{"formula": "GdLuScH3O3", "sg": "Imm2", "xc": "r2SCAN meta-GGA", "shear modulus μ [GPa]": 80, "Young's modulus [GPa]": 202}
{"formula": "K4PbSnGe2", "sg": "I-4", "xc": "r2SCAN+rVV10", "shear modulus μ [GPa]": 11, "Young's modulus [GPa]": 26}
{"formula": "LaPt2Au3", "sg": "Imm2", "xc": "DFT-LDA", "shear modulus μ [GPa]": 59, "Young's modulus [GPa]": 158}
{"formula": "Co2Mn4O11", "sg": "P-1", "xc": "r2SCAN+U", "shear modulus μ [GPa]": 136, "Young's modulus [GPa]": 338}
{"formula": "La3IrC4", "sg": "C2/m", "xc": "r2SCAN+rVV10", "shear modulus μ [GPa]": 35, "Young's modulus [GPa]": 94}
{"formula": "Mg12Hf11CrB47C", "sg": "Cm", "xc": "GGA-PBEsol", "shear modulus μ [GPa]": 150, "Young's modulus [GPa]": 357}
{"formula": "TiV2WO10", "sg": "P21", "xc": "r2SCAN+U", "shear modulus μ [GPa]": 42, "Young's modulus [GPa]": 94}
{"formula": "H-LaBO3", "sg": "P21/m", "xc": "r2SCAN meta-GGA", "shear modulus μ [GPa]": 45, "Young's modulus [GPa]": 119}